Calculations on PrAsSe (space group P4/nmm) with r2SCAN meta-GGA (remark: 4f moments left out) yield a net spin moment of 0.00 μB/atom.
Calculations on Cs4NaAgBi2 (space group C2/m) with r2SCAN meta-GGA yield a net spin moment of 0.00 μB/atom.
With r2SCAN meta-GGA, we obtain for BaTcO$_3$ (barium technetium oxide) (space group #221) a net spin moment of 0.00 μB/atom.
Calculations on VSe$_2$ (vanadium selenide) (space group #205) with HSE06+D3 yield a net spin moment of 1.00 μB/atom.
Calculations on K$_2$PtO$_4$ (potassium platinum oxide) (space group #139) with r2SCAN meta-GGA yield a net spin moment of 0.00 μB/atom.
With r²SCAN+rVV10, we obtain for GeSb$_2$S$_7$ (space group #2) a net spin moment of 0.00 μB/atom.
Calculations on ZrScY$_2$O$_5$N (space group #157) with r2SCAN meta-GGA yield a net spin moment of 0.00 μB/atom.
With r²SCAN+rVV10, we obtain for Fr4SrCdTe4 (space group I222, no. 23) a net spin moment of 0.00 μB/atom.
Calculations on Zn$_3$WO$_5$ (zinc tungsten oxide) (space group #26) with r2SCAN meta-GGA yield a net spin moment of 0.00 μB/atom.
With r2SCAN meta-GGA, we obtain for Ag$_2$MgO$_2$ (silver magnesium oxide) (space group #164) a net spin moment of 0.00 μB/atom.
With r²SCAN+rVV10, we obtain for Na$_2$HgGe (sodium mercury germanide) (space group #194) a net spin moment of 0.00 μB/atom.
Calculations on FeCs$_3$I$_2$Br$_3$F (space group #7) with r²SCAN+U yield a net spin moment of 0.00 μB/atom.